Crystal  Space group  System  Method  Remark  Surface formation energy [J m-2]
MoCr2  P63/mmc  (10-10) surface, 8.2 Å film  TM  doubtful: it includes the strain energy of another functional's geometry  3.53
ZnGePAs(010) surface  No. 9  film thickness 15.7 Å  PET-MAD-S 1.6 (machine-learned potential)  -  0.78
TiPt(001) surface  No. 62  film thickness 10.9 Å  DFT (PBEsol)  -  2.19
Ga4AlN3P2(100) surface  No. 5  film thickness 7.7 Å  PBEsol+D3  doubtful: it includes the strain energy of another functional's geometry  1.99